First-principles data

CdPbSeTe (space group R3m), +0.8% axial strain in the [0001] direction
functional: LDA
energy relative to the unstrained cell: 0.262 meV/atom
uniaxial stress, positive in tension: 0.391 GPa